DFT results

| Crystal | Symmetry | System | Functional | Remark | Result |
|---|---|---|---|---|---|
| Bi2Ca2SrBaS | Fmm2 | - | DFT-LDA | - | calculated energy gap 0.60 eV |
| La7Sr (010) | Immm | slab thickness = 11.4 Å | GGA-PBEsol | - | electron work function 2.98 eV |
| W2TiCr2N5 | P3m1 | B substitutional on N (B_N) (site 1 of 5), 1 of 20 replaced | r²SCAN | doubtful: it includes the strain energy of another functional's geometry | energy of substitution -1.91 eV |
| MoZrTi2SeS7 | Cm | - | HSE | doubtful: it includes the strain energy of another functional's geometry | Ti2ZrMoSe8–Ti2ZrMoS8 mixing energy (C2/m endmembers as reference) -1.528 meV per atom |
| CrTa5 | Cmmm | neutral Cr-site vacancy (V_Cr), 24 atoms per supercell | GGA-PBEsol | - | DOS within ~0.4 eV of EF 1.163 states/eV per atom |
| VNbSnS6 | P3m1 | - | r2SCAN+D3(BJ) | - | E_form -0.93 eV/atom |
| Al3BP3As | Pmm2 | (100) surface, 9.2 Å film | N12-SX | - | electron affinity (EA) 4.57 eV |
| MnV2Ti | Immm | - | rev-vdW-DF2 | - | DOS within ~0.4 eV of EF 1.049 states/eV per atom |
| La2InGa | P4/mmm | (110) surface, 10.7 Å film | r2SCAN+rVV10+SOC | - | DOS within ~0.2 eV of EF 0.793 states/eV per atom |
| MnAu2Ga | Pmmm | neutral Au vacancy (site 2 of 2), 32-atom cell, from the pure elements | r²SCAN | - | formation enthalpy 0.19 eV |
| CoIrHfSc (110) | F-43m | slab thickness = 6.7 Å | GGA-PBEsol | - | magnetic moment 0.02 μB/atom |
| RhIr | Pmmn | - | GGA-PBEsol | - | calculated energy gap 0.00 eV |